Within HSE06+D3(BJ), a sheet of 6H-CdI2 (P-3m1) (4 layers) is found to have a computed band gap of 3.16 eV. Measurements on bulk CdI2 (phase not stated) find a band gap of 3.5 eV.
the tetragonal TeSe (110) surface (P4/mmm) (slab thickness = 14.3 Å) was studied in PBEsol, where its computed band gap equals 0.00 eV. Experimentally, bulk Se0.5Te0.5 (alloy, P3121) has an optical gap of 0.75 eV (approximate, nominal composition, optical absorption).
A two-dimensional crystal of tetragonal SiS2 (silicon(IV) sulfide) (P4_2/nmc) (3-layer) was studied in PBE+D3(BJ), where its computed band gap equals 1.56 eV.
The (010) surface of GaAlSe3 (Cm) (3.8 Å film) was studied in vdW-DF, where its computed band gap equals 1.01 eV.